[PBEsol] VW3MoC4N in Cm: DOS within ~0.2 eV of E_F = 0.169 states/eV per atom
[SevenNet-0 (machine-learned potential)] scandium tantalate in Pc: isotropic shear modulus μ (Hill approximation) = 77.06 GPa, polycrystalline Young's modulus (Hill) = 195.0 GPa, Hill-averaged Poisson ratio = 0.266, polycrystalline longitudinal elastic wave velocity v_l = 5.804 km s⁻¹, isotropic aggregate V_S = 3.279 km s⁻¹, Debye temperature derived from elastic moduli = 485.4 K